Computed values

Within SevenNet-l3i5 (machine-learned potential), Sn$_2$Ag$_3$Pd$_3$ (P$\bar{6}$m2) is found to have an elastic constant C44 of 19.09 GPa, a Poisson's ratio (Hill average) of 0.397, a longitudinal speed of sound in a polycrystal of 3.769 km/s, a transverse speed of sound in a polycrystal of 1.556 km/s and an elastic Debye temperature of 201.3 K. ordered Ge$_{0.5}$Sn$_{0.5}$PbC (I$\bar{4}$m2) was studied in HISS, where its calculated band gap equals 0.0 eV. Within PBEsol, Al$_3$IrTa$_2$ (P6$_3$/mmc) is found to have a phonon-limited resistivity at 300 K of 49 μΩ cm. Within r2SCAN+rVV10, GeSO (Cm) is found to have a formation energy of -0.9 eV/atom. SnGaInZnN$_4$ (Pm) was studied in PBEsol, where its volume equals 13 Å³/atom. Sr$_4$Sb$_2$O (I4mm) was studied in SevenNet-0+D3(BJ) (machine-learned potential) (remark: doubtful), where its formation energy equals -1.6 eV/atom. Within LAK, Ca2AuCuP2 (P-6m2) (-1% biaxial strain in the (10-10) plane) is found to have a density of states within about 0.2 eV of the Fermi level of 0.146 states/eV per atom. YScNb2O8 (I-4) was studied in r²SCAN (remark: doubtful), where its hole mass (harmonic mean over directions) equals 1.996 m_e.